Calculated properties

| Formula | Space group | Theory | Mean distance between the aluminum site and the 12 closest atoms [Å] |
|---|---|---|---|
| monoclinic Co2AlNi2 intermetallic | C2/m, no. 12 | GGA-PBEsol | 2.493 |